Computed values

one CO2 molecule on free-standing pristine hexagonal bilayer SiO2, at the transition state for passing through; r2SCAN+rVV10; guest harmonic frequency ω (7th highest mode, fixed sheet): 137 cm-1; guest harmonic frequency ω (8th highest mode, fixed sheet): 121 cm-1; imaginary frequency along the path in the rigid-sheet approximation: 109 cm-1
melt-quenched amorphous InGaZnO4 (quench rate 3 K/ps), In atom (bonded to 6 O at 2.05 to 2.43 Å) (the lower in coupling of 2 such), non-defective cell, melt-quench realization 4; r2SCAN with semicore states (remark: such values missed their lab check, which had only other elements; a learned potential made the glass; the sign means little, as η is near 1); ¹¹⁵In quadrupolar coupling constant C_Q: -350 MHz
monoclinic HfO2(-111) hydroxylated to 2.3 bridged and 2.3 terminal OH groups/nm², intact adsorbed Hf(OMe)4, at a coverage of 0.76/nm²; r2SCAN on r2SCAN+rVV10 geometries (remark: a bond of the surface opens); adsorption-induced vacuum level shift ΔE_vac (relative to the surface without adsorbate): -0.65 eV
the reaction Ru(CH2CHCHCH2)(CO)3(g) + 11 N2O(g) → Ru(s) + 7 CO2(g) + 3 H2(g) + 11 N2(g); RPBE//rev-vdW-DF2 (remark: this method missed its lab check, putting depositions too far uphill); electronic energy change of the reaction, ΔE: -26.96 eV; free energy change of the reaction at 200 °C, 1 bar of each gas: -33.69 eV; free energy change of the reaction at 300 °C, 1 bar of each gas: -34.89 eV; free energy change of the reaction at 400 °C, 1 bar of each gas: -36.11 eV